Simulation summary

[vdW-DF-C09] AlB3N3P (Cm), (010) surface, 5.6 Å film: electron affinity = 3.74 eV
[HSE06@PBE] LiP5 (Pna21), (100) surface, 15.7 Å film: electron affinity = 3.46 eV
[PBEsol] 2H-tungsten(IV) telluride (No. 194), nanosheet, 3-layer-thick film: electron affinity = 3.77 eV
[PBEsol] PbSnSTe(100) (No. 59), d_slab = 4.4 Å: electron affinity = 3.58 eV
[HSE06] ordered Mg0.5Zn0.5O(110) (No. 123), d_slab = 12.7 Å: electron affinity = 2.54 eV
[PBEsol] γ-tin difluoride(001) (No. 92), d_slab = 6.1 Å: electron affinity = 2.96 eV
[LDA] wurtzite CdO (P63mc), (11-20) surface, 5.5 Å film: electron affinity = 5.33 eV
[PBE] NaCl-type baria(110), d_slab = 5.9 Å: electron affinity = 1.57 eV [expt.: BaO (Fm-3m): electron affinity = 1 eV]
[PBE+D3(BJ)] ordered In0.5Ga0.5P(110) (No. 31), d_slab = 3.6 Å: electron affinity = 4.33 eV
[PBE] TaNbO5 (P21/m), (010) surface, 9.6 Å film: electron affinity = 4.07 eV
[PBE] B2AsSb(11-20) (No. 160), d_slab = 3.5 Å: electron affinity = 4.09 eV
[HSE06@PBE] ordered GeS0.5Se0.5 (No. 11), nanosheet, 2-layer-thick film: electron affinity = 3.34 eV
[PBE] α-cristobalite silicon(IV) oxide(100) (No. 96), d_slab = 10.2 Å: electron affinity = 4.87 eV [expt.: SiO2 (amorphous): electron affinity = 0.9 eV (300 K, approximate)]
[PBE] wolframite nickel tungsten oxide(001), d_slab = 7.4 Å: electron affinity = 6.73 eV
[PBEsol+D3(BJ)-ATM] WSSe (No. 160), nanosheet, 2-layer-thick film (remark: doubtful): electron affinity = 3.33 eV
[PBEsol] zirconium(IV) oxide(100) (No. 137), d_slab = 3.6 Å: electron affinity = 2.67 eV [expt.: ZrO2 (phase not stated): electron affinity = 2.07 eV]
[LDA] wurtzite AlP (P63mc), (11-20) surface, 7.7 Å film: electron affinity = 4.23 eV
[PBEsol] ordered InP0.2As0.8(11-20) (No. 160), d_slab = 8.6 Å: electron affinity = 4.06 eV
[LDA] B2NP (R3m), (11-20) surface, 5.8 Å film: electron affinity = 4.47 eV
[vdW-DF-C09] ordered HfSe1.5S1.5 (No. 6), nanosheet, 2-layer-thick film (remark: doubtful): electron affinity = 5.51 eV
[PBE0@PBE] ordered ZrSe1.5S1.5 (No. 6), nanosheet, 1 ML (remark: doubtful: the step to a band edge, which was taken from another method's bands, may not hold here): electron affinity = 3.94 eV
[PBE] ordered GaP0.8As0.2(010) (No. 8), d_slab = 7.9 Å: electron affinity = 4.04 eV
[PBE+U] VOCl (Pmmn), sheet, 2 layers: electron affinity = 4.72 eV
[r2SCAN] scandium sesquioxide(100) (No. 12), d_slab = 16.9 Å: electron affinity = 2.54 eV
[HSE06@PBE] ordered CdI1.5Cl0.5 (No. 166), nanosheet, 1 ML: electron affinity = 3.75 eV
[revTPSS] tin(II) oxide (No. 31), nanosheet, 4-layer-thick film: electron affinity = 3.50 eV [expt.: SnO (P4/nmm): electron affinity = 3.8 eV (printed film about 4 nm thick, UPS)]
[HSEsol] B3As2Sb(11-20) (No. 156), d_slab = 7.0 Å: electron affinity = 4.46 eV
[PBEsol] vacancy-ordered double perovskite cesium hexachlorotellurate(IV), (111) surface, d_slab = 18.7 Å: electron affinity = 3.38 eV
[PBE] beta-zinc diphosphide(001), d_slab = 11.2 Å: electron affinity = 4.80 eV
[HSE06@PBE] GaAl2As3 (Imm2), (010) surface, 18.1 Å film: electron affinity = 3.99 eV
[HSE06] Ge5Si(100) (No. 44), film thickness: 8.0 Å, termination: H: electron affinity = 3.00 eV
[PBEsol] CdZn2SSe2(11-20) (No. 156), d_slab = 8.1 Å: electron affinity = 4.02 eV